Computed values

At the r²SCAN level, monoclinic La4CoRh5Sn4 in Pm (remark: doubtful: the average over energy may be far from the value at the Fermi level itself, and can even change the other way) shows an electronic DOS in a window of about ±0.4 eV centered on the Fermi energy of 0.627 states/eV per atom. At the AM05+U level, monoclinic Au2Ni2TeO6 in C2/m (remark: not the ground state) shows an electronic DOS in a window of about ±0.4 eV centered on the Fermi energy of 0.065 states/eV per atom, a spin polarization near EF of 14.66 % and a largest local spin magnetic moment μ_spin of 1.746 μ_B. At the PBEsol level, tetragonal SmMnGa in P4/nmm shows an electronic DOS in a window of about ±0.2 eV centered on the Fermi energy of 3.465 states/eV per atom, a spin polarization near EF of 77.95 % and a largest local spin magnetic moment μ_spin of 5.497 μ_B. According to HSE06, orthorhombic ordered Sr0.5Ca0.5Se2 in Imma has a computed VBM–CBM gap of 0.00 eV.